DFT results

MoF3 (P6322, No. 182) was studied in r²SCAN+U, where its formation energy equals -2.8 eV/atom.
Within PBEsol, Mg3Ni20B6 (Fm-3m, No. 225) is found to have a formation energy of -0.3 eV/atom.
Within r2SCAN, SrYMgCoO6 (Pc, No. 7) is found to have a formation energy of -2.5 eV/atom.
Within r²SCAN+rVV10, Cd2Ni3O8 (C2/m, No. 12) is found to have a formation energy of -1.1 eV/atom.
Re3CO (P-3m1, No. 164) was studied in r2SCAN, where its formation energy equals -0.5 eV/atom.
Sr6YGa(BO3)6 (R-3, No. 148) was studied in r2SCAN, where its formation energy equals -3.0 eV/atom.
CsAu3S2 (P-3m1, No. 164) was studied in r2SCAN, where its formation energy equals -0.6 eV/atom.
Rb2MgMnF6 (Fm-3m) was studied in r²SCAN+U, where its formation energy equals -3.3 eV/atom.
Within r2SCAN, Ba3CeRuO6 (R-3c, No. 167) is found to have a formation energy of -2.7 eV/atom.
Within r²SCAN+rVV10, Tl2PdAs4Se6S2 (Cm, No. 8) is found to have a formation energy of -0.2 eV/atom.
Within r²SCAN+rVV10, AlSiP (Pmn21, No. 31) is found to have a formation energy of -0.4 eV/atom.
Ga3AsS3 (Cm, No. 8) was studied in r²SCAN+rVV10, where its formation energy equals -0.7 eV/atom.
Within r2SCAN, Ti6ON (P-31c, No. 163) is found to have a formation energy of -1.3 eV/atom.
Within r²SCAN+rVV10, Pb7Bi4Te13 (P-1, No. 2) is found to have a formation energy of -0.4 eV/atom.
Within r2SCAN, Mg2Ni9Zn2Ga6 (R-3m, No. 166) is found to have a formation energy of -0.3 eV/atom.
Cu5Ga2Al3O10 (R-3m) was studied in r2SCAN, where its formation energy equals -2.0 eV/atom.
PdPt2Al6 (P-3m1, No. 164) was studied in r2SCAN, where its formation energy equals -0.9 eV/atom.
Experimentally, CuS (P63/mmc) has a formation enthalpy of -53.1 kJ/mol (298 K). covellite CuS (P63/mmc) was studied in r2SCAN, where its formation energy equals -0.3 eV/atom.
Within r2SCAN, Ir4Si3As (Cmc21, No. 36) is found to have a formation energy of -0.6 eV/atom.
Na2Nd3Te2Se3 (R3m, No. 160) was studied in r2SCAN, where its formation energy equals -1.8 eV/atom.
Within r²SCAN+U+rVV10, K5MnZrTaO5F6 (P4/nmm, No. 129) is found to have a formation energy of -3.1 eV/atom.
Within HSE06, TiSn5O12 (Pc, No. 7) is found to have a formation energy of -1.9 eV/atom.
MgGaCrO4 (P4122, No. 91) was studied in r²SCAN+U, where its formation energy equals -2.6 eV/atom.
As measured, VO(SO4) (phase not stated) has a formation enthalpy of -312.5 kcal/mol (298 K). Within r²SCAN+U+rVV10, alpha-VO(SO4) is found to have a formation energy of -1.9 eV/atom.
Within PBEsol, Sc3ReN4 (Pm-3m, No. 221) is found to have a formation energy of -1.4 eV/atom.
As2Te (R-3, No. 148) was studied in HSE06+D3, where its formation energy equals 0.2 eV/atom.
PtBe4Al (F-43m) was studied in r2SCAN, where its formation energy equals -0.5 eV/atom.
Within r²SCAN+rVV10, TlGeTe2 (I4/mcm) is found to have a formation energy of -0.2 eV/atom.
Within HSEsol, MgAl4Te7 (P1) is found to have a formation energy of -0.6 eV/atom.
ZnGaSbTe (Pmc21, No. 26) was studied in r2SCAN, where its formation energy equals -0.3 eV/atom.
Within HSE06+D3, KInI2 (Pnma, No. 62) is found to have a formation energy of -1.0 eV/atom.
CaZnSi7P2 (R3m, No. 160) was studied in HSE06, where its formation energy equals -0.2 eV/atom.